Calculated properties

[DFT (r2SCAN)] PrIrP in I4₁md, No. 109: crystallographic density D_x = 9.97 g/cm^3, decomposition energy (negative if stable) = 58 meV per atom, DOS(E_F) = 0.56 per eV per atom
[r2SCAN+rVV10] Y₂CuSb₄ in P4̄m2, No. 115: crystallographic density D_x = 6.92 g/cm^3, decomposition energy (negative if stable) = 7 meV per atom, cohesive energy of the solid = 4.23 eV atom⁻¹, DOS(E_F) = 0.31 per eV per atom
[DFT (r2SCAN)] Sc₁₁Ga₂₀CrO₄₈ in P1, No. 1: crystallographic density D_x = 5.26 g/cm^3, decomposition energy (negative if stable) = 69 meV per atom, cohesive energy of the solid = 5.65 eV atom⁻¹
[DFT (r2SCAN)] ZrNi₅B₂ in P2₁/m, No. 11: crystallographic density D_x = 8.08 g/cm^3, decomposition energy (negative if stable) = 110 meV per atom, cohesive energy of the solid = 5.54 eV atom⁻¹, DOS(E_F) = 0.56 per eV per atom
[DFT (r2SCAN)] Sr3Bi2Se6 in Cmcm: crystallographic density D_x = 5.78 g/cm^3, decomposition energy (negative if stable) = 46 meV per atom, cohesive energy of the solid = 3.73 eV atom⁻¹
[r2SCAN+rVV10] ScIn₂S₄ in Imma, No. 74: crystallographic density D_x = 4.15 g/cm^3, decomposition energy (negative if stable) = 83 meV per atom, cohesive energy of the solid = 4.29 eV atom⁻¹, DOS(E_F) = 0.39 per eV per atom
[DFT (r2SCAN)] RbIn7 in R-3m: crystallographic density D_x = 5.63 g/cm^3, decomposition energy (negative if stable) = 25 meV per atom, cohesive energy of the solid = 2.34 eV atom⁻¹, DOS(E_F) = 0.22 per eV per atom
[DFT (PBEsol)] NbGe in P2₁3, No. 198: crystallographic density D_x = 8.29 g/cm^3, decomposition energy (negative if stable) = 71 meV per atom, DOS(E_F) = 0.50 per eV per atom
[DFT (r2SCAN)] LiMgBN₂ in I4̄m2, No. 119: crystallographic density D_x = 1.85 g/cm^3, decomposition energy (negative if stable) = -17 meV per atom, cohesive energy of the solid = 4.89 eV atom⁻¹; vs experiment: LiMgBN2 (tetragonal): density 1.81 g/cm³ (X-ray density)
[DFT (r2SCAN)] LaAgF₄ in P4/mmm, No. 123: crystallographic density D_x = 5.61 g/cm^3, decomposition energy (negative if stable) = 58 meV per atom, cohesive energy of the solid = 5.05 eV atom⁻¹
[DFT (r2SCAN)] Ge₅Se₄S in C2/m, No. 12: crystallographic density D_x = 5.44 g/cm^3, decomposition energy (negative if stable) = 120 meV per atom, cohesive energy of the solid = 3.38 eV atom⁻¹
[DFT (r2SCAN)] Hf₂CBi in P6₃/mmc, No. 194: crystallographic density D_x = 13.23 g/cm^3, decomposition energy (negative if stable) = 28 meV per atom, cohesive energy of the solid = 6.32 eV atom⁻¹, DOS(E_F) = 0.41 per eV per atom
[rev-vdW-DF2] Bi₃Sb in R3m, No. 160: crystallographic density D_x = 8.93 g/cm^3, decomposition energy (negative if stable) = 13 meV per atom, DOS(E_F) = 0.09 per eV per atom
[DFT (r2SCAN)] K₅Na₃Ta₃Nb₅O₂₄ in P1, No. 1: crystallographic density D_x = 5.42 g/cm^3, decomposition energy (negative if stable) = 12 meV per atom, cohesive energy of the solid = 6.10 eV atom⁻¹
[DFT (r2SCAN)] La₂Ni₃IrGe₄ in P4mm, No. 99: crystallographic density D_x = 8.83 g/cm^3, decomposition energy (negative if stable) = 37 meV per atom, cohesive energy of the solid = 5.17 eV atom⁻¹, DOS(E_F) = 0.59 per eV per atom
[DFT (r2SCAN)] Mg₃₆C in P3̄m1, No. 164, ISPIN = 1: crystallographic density D_x = 1.82 g/cm^3, cohesive energy of the solid = 1.84 eV atom⁻¹, DOS(E_F) = 0.365 per eV per atom
[r2SCAN+rVV10] Th₂PdSi₃ in Fmmm, No. 69: crystallographic density D_x = 8.74 g/cm^3, decomposition energy (negative if stable) = -41 meV per atom, cohesive energy of the solid = 6.20 eV atom⁻¹, DOS(E_F) = 0.31 per eV per atom
[DFT (r2SCAN)] CuCd2GaTe4 in I-4: crystallographic density D_x = 5.81 g/cm^3, decomposition energy (negative if stable) = 13 meV per atom, cohesive energy of the solid = 2.69 eV atom⁻¹
[DFT (r2SCAN)] Ti₅VIr₆ in Immm, No. 71: crystallographic density D_x = 13.56 g/cm^3, decomposition energy (negative if stable) = -18 meV per atom, cohesive energy of the solid = 6.82 eV atom⁻¹, DOS(E_F) = 0.42 per eV per atom
[DFT (r2SCAN)] ThGe₃ in Pm3̄m, No. 221: crystallographic density D_x = 8.83 g/cm^3, decomposition energy (negative if stable) = 108 meV per atom, cohesive energy of the solid = 4.79 eV atom⁻¹, DOS(E_F) = 0.61 per eV per atom
[r2SCAN+rVV10] HgZn₂S₃ in Cc, No. 9: crystallographic density D_x = 5.57 g/cm^3, decomposition energy (negative if stable) = 21 meV per atom, cohesive energy of the solid = 2.92 eV atom⁻¹
[DFT (r2SCAN)] Ta₁₆H in P4̄m2, No. 115, ISPIN = 1: crystallographic density D_x = 16.49 g/cm^3, cohesive energy of the solid = 7.65 eV atom⁻¹, DOS(E_F) = 1.10 per eV per atom
[r2SCAN+rVV10] DyHI₂ in P6₃/mmc, No. 194: crystallographic density D_x = 6.54 g/cm^3, decomposition energy (negative if stable) = -65 meV per atom
[r2SCAN+rVV10] Na₂ZnGeS₄ in I4̄, No. 82: crystallographic density D_x = 2.92 g/cm^3, decomposition energy (negative if stable) = 14 meV per atom, cohesive energy of the solid = 3.52 eV atom⁻¹
[DFT (r2SCAN)] Sr2SiS4 in Pnma: crystallographic density D_x = 2.80 g/cm^3, decomposition energy (negative if stable) = 24 meV per atom, cohesive energy of the solid = 4.65 eV atom⁻¹; vs experiment: Sr2SiS4 (monoclinic, P21/m): density 3.23 g/cm³ (X-ray density)
[DFT (r2SCAN)] double perovskite LiBa₂ReO₆ in Fm3̄m, No. 225: crystallographic density D_x = 6.98 g/cm^3, decomposition energy (negative if stable) = -89 meV per atom, cohesive energy of the solid = 5.59 eV atom⁻¹
[DFT (r2SCAN)] Zr₂Ni₂Ag in P4/mbm, No. 127: crystallographic density D_x = 8.22 g/cm^3, decomposition energy (negative if stable) = 7 meV per atom, cohesive energy of the solid = 5.07 eV atom⁻¹, DOS(E_F) = 0.69 per eV per atom
[r2SCAN+U] BaNpO₄ in Pbcm, No. 57: crystallographic density D_x = 7.61 g/cm^3, decomposition energy (negative if stable) = -71 meV per atom
[DFT (r2SCAN)] ErPt₇ in Fm3̄m, No. 225: crystallographic density D_x = 19.81 g/cm^3, decomposition energy (negative if stable) = 21 meV per atom, DOS(E_F) = 1.09 per eV per atom
[DFT (r2SCAN)] Ca2Ge3O8 in C2/m: crystallographic density D_x = 4.68 g/cm^3, decomposition energy (negative if stable) = 18 meV per atom, cohesive energy of the solid = 5.33 eV atom⁻¹
[r2SCAN+rVV10] LaAuZnAs2 in P3m1: crystallographic density D_x = 8.16 g/cm^3, decomposition energy (negative if stable) = 48 meV per atom, cohesive energy of the solid = 3.97 eV atom⁻¹, DOS(E_F) = 0.03 per eV per atom
[DFT (PBEsol)] YHfSn in I4/mmm: crystallographic density D_x = 8.62 g/cm^3, decomposition energy (negative if stable) = 47 meV per atom, DOS(E_F) = 1.47 per eV per atom